Simulation summary

According to ωB97M-V//ωB97X-D3(BJ), the process RhHCl(g) + e⁻ → RhCl(g) + H⁺(g) + 2e⁻ (remark: not checked against measurements) has a thermochemical threshold energy at 0 K of 15.92 eV.
According to PBE0-D3(BJ)//ωB97X-D3(BJ), the gas-phase dissociative electron attachment e⁻ + Te(NMe2)(OH) → Te(NMe2)⁻ + OH (remark: not checked against measurements) has a thermochemical threshold energy at 0 K of 1.08 eV.
According to r²SCAN, an In atom (bonded to 5 O; 3.20 Å from the defect) at interstitial H (charge -1; as H on metal; nearest metals Zn at 1.6 Å, In at 1.8 Å, In at 3.0 Å, Ga at 3.2 Å and In at 3.2 Å) in amorphous mixed oxide of indium, gallium and zinc in the atomic proportions 4:1:1 (remark: such values missed their lab check, which had only other elements; a learned potential made the glass; usually not the lowest form at this charge; the sign means little, as η is near 1) has a quadrupole coupling C_Q of ¹¹⁵In of 255 MHz and a field-gradient asymmetry η of 0.92.
At the RPBE//rev-vdW-DF2 level, Ni(CH2CHCH2)(CH2CCH2) adsorbed on Ni-terminated δ-Ni2Si(100) (axes b < a < c) (remark: the same calculation in rev-vdW-DF2 missed its lab check) shows a formation energy (against Ni(s), CH4(g) and H2(g)) of 6.95 eV.
At the GGA-PBEsol level, an isolated Ru adatom on W(110) with 25% Al in the top layer (remark: the same calculation in r2SCAN+rVV10 missed its lab check on metal adatoms; the added element's arrangement is assumed) shows an adsorption energy from the free atom (negative if bound) of -7.289 eV.
According to r²SCAN+rVV10, a wurtzite Al<sub>0.75</sub>Sc<sub>0.25</sub>N(0001) film sandwiched between N-terminated ZrN(111) electrodes under short-circuit conditions (8 cation planes thick, ordered alloy with zigzag chains of the rarer cation, rock-salt ZrN strained to fit the film, single domain, at the interface that the polarization points toward) (remark: not checked against measurements; an electrode reconstructed; an interface reacted) has an areal density of contacts from the film's Al to the electrode's N of 8.4 per nm², a shortest length of contacts from the film's Al to the electrode's N of 1.93 Å, a mean length of contacts from the film's Al to the electrode's N of 1.93 Å, an areal density of contacts from the film's Sc to the electrode's N of 2.8 per nm², a shortest length of contacts from the film's Sc to the electrode's N of 2.12 Å and a mean length of contacts from the film's Sc to the electrode's N of 2.12 Å.
At the r²SCAN+rVV10 level, rutile-phase TiO<sub>2</sub> (pseudomorphic (111) layer, biaxial strain ε<sub>∥</sub> = -3%, sp. gr. Cm) (remark: not checked against measurements) shows a share of O in the valence band edge of 0.99 and a share of Ti in the conduction band edge of 0.96.
At the r²SCAN with spin–orbit coupling level, delta-NbNi<sub>3</sub> (r2SCAN-optimized geometry with lattice parameters a < c < b) shows a mean Fermi velocity of 3.29 ×10⁵ m/s.
At the HSE06 ΔSCF on r²SCAN geometries level, an O atom (neighbours Zn at 1.92 Å (which has 4 O), Zn at 1.97 Å (4 O), Ga at 1.99 Å (5 O), Zn at 2.08 Å (4 O)) in a-Ga-Zn-O (cation ratio Ga:Zn = 1:5) (quenched structure 1, no defects) (remark: not checked against measurements; a learned potential made the glass) shows a core-level O 1s binding-energy shift (relative to its element's mean in the defect-free film) of -0.18 eV.
At the r²SCAN+rVV10 level, Hf<sub>0.5</sub>Zr<sub>0.5</sub>O<sub>2</sub>:Te (6.25 cat%) in the monoclinic P21/c phase (fully relaxed, single Hf<sub>15</sub>Zr<sub>15</sub>Te<sub>2</sub>O<sub>64</sub> SQS) (remark: not checked against measurements) shows a mean optical permittivity of 4.85.
At the B3LYP-D4/C-PCM level, the reaction of the OH⁻ anion with Ga(OH)<sub>2</sub>(H<sub>2</sub>O)–AsH<sub>2</sub> (model compound for GaAs) that cleaves the Ga–As linkage in water (explicit solvation by 2 extra waters, 1 molar etchant, hydrolytic mechanism) (remark: this method missed its lab check; the metal has fewer neighbors than in many solids, so may react far more easily than its film; the metal may hold too few waters; ωB97M-V's barriers on metals are below measured ones) shows a Gibbs energy rise at 25 °C (between the two points that set ωB97M-V's barrier) of 108.6 kJ/mol.
According to rev-vdW-DF2, AlClF<sub>2</sub> adsorbed on the Al/Rh-terminated RhAl(110) surface (remark: this method missed its lab check; some starts fell apart, so it may be short-lived) has an adsorption energy (negative if bound) of -2.02 eV and a formation energy (against Al(s), HCl(g), HF(g) and H2(g)) of -5.51 eV.